Simulation summary

Formula	System	Method	Remark	E_seg (vs. film center, < 0 favorable) [eV per Nd]
freestanding (101)-oriented tetragonal ZrO2 (P42/nmc) thin film with a thickness of 6 cation layers	3.6 × 3.6 × 5.2 Å cell setting, bare surfaces, 2 Zr replaced by Nd in the 2nd cation layer and 1 O removed from the slab per 45 Å² cell	one-shot HSE06 on r²SCAN+rVV10 orbitals and geometries	the same calculation in r2SCAN+rVV10 missed its lab check; the doped film is only metastable with the dopants in the middle; includes a rearrangement of a face with the dopants in the middle	-0.461
free-standing (001) slab of polar orthorhombic (Pca21) Hf0.5Zr0.5O2 with 6 cation layers	polar axis ∥ c, Hf–Zr alternating planes, 1×2 cell, 2(OH⁻ on +P face + H⁺ on −P face), 2 Nd on Hf and 1 V_O per 53 Å² cell, dopants at the +P surface, in its outermost cation layer	LDA on r²SCAN+rVV10 geometries	the same calculation in r2SCAN+rVV10 missed its lab check; includes a lasting rearrangement of the host; the doped film is only metastable with the dopants in the middle; includes a rearrangement of a face with the dopants in the middle	-0.531